Calculated properties

When the recoil ejection of Si from the surface of bare Si$_{0.5}$Ge$_{0.5}$(100)-p(2×2) with asymmetric dimers (momentum imparted along the outward normal to Si lying 0.88 Å below the uppermost atom and held to the surface by 3 Si-Ge bonds, 1.22 nm² surface cell at 0 K) is calculated with r²SCAN, the mean length of its Si-Ge bonds to the surface (before the kick) is 2.39 Å.